DFT results

Formula, Symmetry, System, Method, Remark, Result
Co4VGe, Pmc21, -, WC, "doubtful: the cells may differ in a second way, such as a distortion that only some of them made, so their differences needn't come from the stated change", max. atomic spin moment m_s 0.540 Bohr magnetons
TiSHCl, R3m, -, mTASK, -, computed E_g (direct) 2.175 eV
MgZnSSe, P2/m, -, LDA, -, computed VBM–CBM gap 0.0 eV
Yb2O2S, P-3m1, at 6 GPa, DD-PBE0, 4f levels left out, computed E_g (direct) 4.624 eV